Calculated properties

LDA run on spinel MgIn2O4 (Fd-3m) finished: lowest optical phonon at the zone centre (negative if imaginary) = 79.11 cm⁻¹
PBE run on ordered SnZr₀.₅Ti₀.₅O₃ (#38) finished: lowest optical phonon at the zone centre (negative if imaginary) = -99.12 cm⁻¹, mean electronic relative permittivity = 6.417, long-wavelength refractive index (mean over directions) = 2.533
SevenNet-0 (machine-learned potential) run on EuF₂S₂Zr (#99) finished: lowest optical phonon at the zone centre (negative if imaginary) = 81.86 cm⁻¹
GFN1-xTB (tight binding) run on Ge, sheet finished: lowest optical phonon at the zone centre (negative if imaginary) = -85.06 cm⁻¹